First-principles data

| crystal | symmetry | system | theory | remark | result |
|---|---|---|---|---|---|
| Si3Ge (P-4m2) with Bi on 2.08% of the Si sites (7.5×10²⁰ cm⁻³) | - | ordered alloy, periodic array of neutral dopants, site beside 2 Si and 2 Ge, at the undoped r2SCAN lattice, site symmetry mm2, no spin-orbit coupling | LAK on r2SCAN geometries | not checked against measurements; another form is close in energy, and other methods may prefer it | EF − EC (rigid-band approximation, undoped host at the same electron concentration) 0.365 eV; D(EF) for rigid bands of the pure host at matched electron density 4.4e+21 per eV per cm³ |
| MoHO2F* + H* → MoO2F* + H2* on Mo(110) | - | - | RPBE//rev-vdW-DF2 | only an estimate, as no saddle converged | Ea relative to separately adsorbed reactants 1.64 eV |
| interstitial fluorine just below the silicon-terminated (112) surface of tetragonal MoSi2 | - | 1.2 fluorine atoms per nm², in the most stable of the sites lying 2.15 to 4.3 Å under the surface | r2SCAN+rVV10 on rescaled rev-vdW-DF2 geometries | the same calculation in rev-vdW-DF2 missed its lab check on pure metals | energy change on inserting one F atom into the solid from gaseous HF with evolution of ½ H2 gas (negative if energy is released) 4.46 eV; energy relative to the adsorbed state F* 6.37 eV |
| F adatom, Se side, on free-standing monolayer Janus 2H-MoSSe | - | - | rev-vdW-DF2 | such values missed their lab check | (1+/0) defect level above the top of the valence band -0.04 eV; (1+/0) defect level below the bottom of the conduction band 1.65 eV; absolute (+1/0) transition level (vacuum level = 0) -5.90 eV; (0/1−) defect level above the top of the valence band 0.49 eV; (0/1−) defect level below the bottom of the conduction band 1.12 eV; absolute (0/-1) transition level (vacuum level = 0) -5.37 eV |
| NH3 adsorbed on bare TiN(111), ending in Ti | - | coverage 1.08 per nm², intact | vdW-DF2 | the same calculation in r2SCAN+rVV10 missed its lab check | E_slab+ads − E_slab − E_ads,free -0.96 eV |
| Ag impurity at the Sigma 11 (332) symmetric tilt boundary about [1-10] in fcc Cu | - | Cu substitutional site, 1.1 Å off the boundary plane, 1 solute/1.20 nm² | r²SCAN | this method missed its lab check | solute segregation energy, referenced to a substitutional site in bulk Cu (negative values favour segregation) -0.27 eV |
| 2H-WSe2 | - | Mn replacing W | HSE06 | this method missed its lab check | max. stable charge state q 1 e |
| the gas-phase reaction BCl2Br → BCl2 + Br | - | - | a collision-limit estimate on r2SCAN-D4//PBE0-D3(BJ) | not checked against measurements | log10 of an upper bound on the high-pressure rate constant in s⁻¹ at 200 °C -27.7; log10 of an upper bound on the high-pressure rate constant in s⁻¹ at 300 °C -20.0; log10 of an upper bound on the high-pressure rate constant in s⁻¹ at 400 °C -14.5 |
| 2H-AlN | - | Co replacing Al, isotropic average, defect density 1e20 cm-3, -1 charge state, 3 unpaired spins, electron-phonon scattering not included | HSE06 (partly with r2SCAN force constants) + T-matrix and Boltzmann transport | the same calculation in r2SCAN missed its lab check on dopants that give free carriers; the defect's scattering is probably a little low; leaves out scattering by the defect's spin or reorientation | phonon thermal conductivity at 300 K with defect-induced force-constant changes but no mass difference 240 W m-1 K-1 |
| underdense amorphous InGaZnO4 of density 4.75 g/cm³ | - | O atom (bonded to 2 In and 1 Ga; 3.33 Å from the defect) at an O vacancy (charge +2; the missing O was bonded to 1 In, 1 Ga and 1 Zn; nearest metals In at 2.4 Å, Zn at 2.5 Å, Ga at 3.0 Å, Ga at 3.4 Å and Zn at 3.8 Å) | HSE06 on r2SCAN geometries | such values missed their lab check; a learned potential made the glass; includes a lasting rearrangement of the glass | ¹⁷O QCC (C_Q) 5.21 MHz |
| gaseous YCl2(OEt) | - | name: dichloro(ethoxo)yttrium | binary-encounter-Bethe (BEB) theory on Hartree-Fock orbitals with an ωB97M-V threshold | not checked against measurements; Hartree-Fock's electronic state may differ from DFT's | peak total electron-impact ionisation cross-section 16.8 Å²; electron impact energy at maximum σ_ion 76 eV |
| a-HfO2 slab with 6.7 surface OH per nm² | - | reaction HfCp2Cl2 → HfC10H10Cl* + Cl* (HfCp2Cl2 = dichlorobis(cyclopentadienyl)hafnium), A = 1.19 nm², P = 10 Pa | transition-state theory on ωB97M-V//r2SCAN+rVV10 | r2SCAN+rVV10 missed its lab check on sticking probabilities; one patch of a glass that a learned potential made; the product can fall back, so it assumes a further step that takes 1 s; the saddle covers only part of the step; with estimated vibrations | log10 of the site-normalized net reaction rate in s⁻¹ at 150 °C, with competing channels neglected -3.0; log10 of the site-normalized net reaction rate in s⁻¹ at 250 °C, with competing channels neglected -1.5; log10 of the site-normalized net reaction rate in s⁻¹ at 350 °C, with competing channels neglected -3.4; log10 of the site-normalized net reaction rate in s⁻¹ at 450 °C, with competing channels neglected -5.0 |
| vacant O site with 2 neighboring Hf exchanged for 2 La near the boundary between an amorphous HfO2 film and the underlying amorphous In2O3 | - | 0.0 Å deep in a-HfO2, measured from interface 1 | HSE06 | one site in one model; the defect moves or rebonds away from this site | M_tot (spin) for charge state +2 0.00 Bohr magnetons |
| one V atom on free-standing monolayer 1H-MoS2 with a 21.8° tilt boundary of pentagons and heptagons, with S-S bonds | - | - | HSE06+rVV10 on r2SCAN+rVV10 geometries | not checked against measurements; leaving the opening costs more | barrier to cross the sheet from its most stable binding site 2.02 eV |
| Ca6Ag16N | Im-3m | r2SCAN structure | r2SCAN + Boltzmann transport with a constant mean free path | this method missed its lab check; the mean Hall coefficient's sign depends on the scattering that is assumed | ordinary Hall coefficient for ωcτ ≪ 1 at 295 K (RH < 0 for electrons) 10.8 ×10⁻¹⁰ m³/C |
| the aqueous oxidation of the Ge-Ge bond of Ge(GeH3)F2-GeH3 (a cluster model of germanium) by peracetic acid | - | 3 further explicit waters, etchant at 1 mol/L, multistep oxidation | r2SCAN-D4/SMD//B3LYP-D4 | this method missed its lab check; the change with temperature is unreliable; ωB97M-V's barriers for Ge and SiGe are far above those from measured etch rates | log10 of the per-bond transition state theory rate in s⁻¹ at 80 °C in 1 M etchant 2.9 |